[DFT-r2SCAN] PdNiIn2Bi [P3m1]: average volume per atom = 20.7 A^3/atom
[PET-OMat-S+D3(BJ) (machine-learned potential)] C8H6Se2 [P21/c], at 1.5 GPa: lowest zone-centre optic mode frequency (negative when imaginary) = 42.37 cm⁻¹
[DFT-r2SCAN] LiHg2InSe2S2 [P-4]: average volume per atom = 26.0 A^3/atom
[MACE-MPA-0 (machine-learned potential)] NbV4Rh5 [P4/mmm]: single-crystal elastic constant C44 = 93.58 GPa, Voigt-Reuss-Hill Poisson ratio ν_VRH = 0.319, longitudinal acoustic velocity (polycrystalline average) = 5.962 km s⁻¹, polycrystalline transverse sound velocity = 3.073 km s⁻¹, elastic-constant Debye temperature T_D = 423.3 K